DFT results

Formula & Space group & Functional & Bulk modulus [GPa] \\
\hline
monoclinic HfZr5C2N4 & Pm & PET-OMat-S (machine-learned potential) & 233 \\